crystal & symmetry & theory & remark & energy relative to the P63mc structure [meV/atom] \\
\hline
SiC & P3m1 & GFN1-xTB (tight binding) & - & 2.55 \\
zinc-blende ZnS & F-43m & PBE & doubtful: it includes the strain energy of another functional's geometry & -1.33 \\
WC-type MoN & - & PET-MAD-S 1.6 (machine-learned potential) & - & 100.1 \\
zinc-blende CHf & - & PBEsol & doubtful: it includes the strain energy of another functional's geometry & 99.79 \\